Simulation summary

At the HSE06 level, AlPS2Te2 (space group C2) (+3% biaxial strain in the (001) plane) shows a calculated direct band gap of 1.037 eV.

At the PET-OMat-S (machine-learned potential) level, ZrNbCN (space group No. 25) shows a bulk modulus of 224 GPa.

At the PW91 level, rhombohedral Al4C3 (space group R-3m) shows a harmonic mean of the directional hole effective masses of 0.724 m_e.

According to PBE, ScSr2VO6 (space group No. 123) (at a pressure of 2 GPa) has an electronic DOS in a window of about ±0.2 eV centered on the Fermi energy of 0.122 states/eV per atom.

According to r²SCAN+D3(BJ), hcp cadmium metal (space group No. 194) has a bulk modulus of 55 GPa. In the lab, it shows a bulk modulus of 46.7 GPa (hcp).

According to PBE, Y3GaN4 (space group No. 156) (at a pressure of 4 GPa) (remark: without LO-TO splitting) has a highest-frequency Γ mode without LO–TO splitting of 571 cm-1.

According to PBE0, BaCaHf2O6 (space group Pmm2) (at 6 GPa) has a calculated Eg of 6.14 eV.

According to SevenNet-0 (machine-learned potential), TaNbMo4 (space group F-43m) has a cell volume per atom of 17.4 Å³/atom.

According to r2SCAN, AgBi3 (space group No. 221) has an electronic DOS in a window of about ±0.2 eV centered on the Fermi energy of 0.747 states/eV per atom.

At the PBEsol level, Na2H8AsPO10 (space group No. 6) shows an electron effective mass of 0.67 m_e.

At the r2SCAN level, Sc2GaAlO6 (space group No. 187) (under biaxial strain of -3.6% in the (0001) plane) shows a harmonic mean of the directional hole effective masses of 1.384 m_e, a strain energy of 35.23 meV atom⁻¹ and a direction-averaged in-plane stress σip (positive for tension) of -15.37 GPa.

At the PBEsol level, TiWSi4 (space group No. 38) (+2% uniaxial strain parallel to [100]) shows an electronic DOS in a window of about ±0.2 eV centered on the Fermi energy of 0.518 states/eV per atom, a strain energy of 2.713 meV atom⁻¹ and a σ (uniaxial, tension positive) of 3.063 GPa.

According to PBE, gallium(III) phosphide (GaP) (space group No. 187) has a density ρ of 4.656 g cm⁻³, an average nearest-neighbor distance ⟨dNN⟩ of 2.620 Å, a lattice parameter a of 3.654 Å, a lattice constant c of 3.106 Å and a smallest separation between any gallium atom and another atom of 2.620 Å. Experiment gives GaP (F-43m) a density of 4.13 g/cm³ (theoretical density).

At the Tersoff (force field) level, Si5Ge7 (space group Cm) (at 3 GPa) shows a cell volume per atom of 20.8 Å³/atom.

At the PET-OMat-S (machine-learned potential) level, BST50 (BaSrTi2O6) (space group No. 38) (under biaxial strain of +1.5% in the (001) plane) shows a cell volume per atom of 13.2 Å³/atom.

At the r2SCAN level, a two-dimensional crystal of ZrPtS2Se2 (+1.5% in-plane biaxial strain) (remark: doubtful) shows a conduction band minimum below the vacuum level of 4.97 eV.

At the r2SCAN level, manganese metasilicate (MnSiO3) (space group No. 148) shows an E_f of -2.54 eV/atom. When MnSiO3 (rhodonite, P-1) is measured, the formation enthalpy is -1321.6 kJ/mol (298.15 K).

At the r²SCAN+D3(BJ) level, In2SeS (space group No. 160) shows a calculated Eg of 1.01 eV.

At the PET-MAD-S 1.6 (machine-learned potential) level, CsCl-type ruthenium monosilicide (space group No. 221) (-3% uniaxial strain parallel to [110]) (remark: without LO-TO splitting) shows a highest-frequency Γ mode without LO–TO splitting of 301 cm-1.

At the r2SCAN level, Na2AuSn (space group No. 216) shows a cell volume per atom of 21.1 Å³/atom.

According to PBE+D3(BJ), Zn2Hg2SeSTe2 (space group Pmm2) has a calculated Eg of 0.00 eV.

According to PBEsol, YNi2P2 (space group I4/mmm) has a cell volume per atom of 13.6 Å³/atom.

According to PBEsol, PbHfO2S (space group No. 25) (at a pressure of 4 GPa) has a cell volume per atom of 16.5 Å³/atom.

According to PBEsol, Mn3Ga (space group No. 6) (biaxially strained by +1.5% in the (001) plane, cell otherwise fixed) has an average nearest-neighbor distance ⟨dNN⟩ of 2.460 Å, a d_min(Mn–first shell) of 2.408 Å and a maximum first-shell Mn–neighbour separation r_max of 2.669 Å.